Calculated properties

1. GaAs (gallium arsenide), tin substitutional on gallium neighboring interstitial hydrogen, charge +1, spin 1/2, about C3v symmetry, nucleus: As with 4 Ga at 2.45 Å, 6.22 Å from the atom with the most spin, mean of 3 alike: DD-PBE0 on HSE06 geometries (remark: this charge is never the stable one) C_Q(⁷⁵As) 7.44 MHz, spin density integrated over the atom's Voronoi cell 0.020 electrons